DFT results

MS-B86bl run on LiTiPtGa in F-43m (remark: doubtful) finished: hole effective mass mh* harmonically averaged over directions = 0.990 m0
GGA-PBEsol run on Cs2Be2Br3Cl3 in P1 (remark: doubtful) finished: hole effective mass mh* harmonically averaged over directions = 3.746 m0
GGA-PBEsol run on BiHgRbBr3Cl3 in P1 (remark: doubtful: two programs disagree under PBEsol) finished: hole effective mass mh* harmonically averaged over directions = 3.329 m0
r²SCAN run on BiCdInBr2Cl4 in C2 finished: hole effective mass mh* harmonically averaged over directions = 0.825 m0, Γ-point frequency of the computational cell's topmost phonon branch = 226.1 cm-1, mixing enthalpy with respect to P312 InCdBiCl6 and P312 InCdBiBr6 = -0.252 meV/atom